Calculated properties

With HISS, we obtain for a regular Al-O bond near the interface of Al2O3 on 4H-SiC(0001) (1.3 Å into the amorphous Al2O3 from interface 1, the Si face, (0001), of 4H-SiC against Al2O3, total charge 0, reaction: Al-O + H2O → Al-OH + H-O) (remark: one path at one site in one model; an end point may not be fully relaxed; not checked against measurements) an energy of the initial state relative to the neutral site alone and H2O in the gas of -0.31 eV and an energy of the final state relative to the neutral site alone and H2O in the gas of 0.81 eV.

With DD-PBE0 on HSE06 geometries, we obtain for N on Ge's site next to Si on Ge's site in diamond-cubic Ge (space group Fd-3m) (at the measured lattice, charge 0, spin 1/2, about Cs symmetry, nucleus: Si with 1 N at 1.80 Å and 3 Ge at 2.42 to 2.50 Å, part of the defect, 3.8 Å from the atom with the most spin) a net spin on the atom (in its Voronoi cell) of 0.014 electrons.